First-principles data

When Ca$_2$PbCl$_6$ (P$\bar{3}$1m) (P$\bar{3}$1m ordering, 33% unlike pairs) is calculated with r²SCAN (remark: doubtful: it includes the strain energy of another functional's geometry), the E$_f$ is -2.24 eV/atom.
We ran HSE on Hf$_4$WSe$_5$Te$_5$ (P3m1) (remark: doubtful: it includes the strain energy of another functional's geometry) and found that its E$_f$ is -0.98 eV/atom.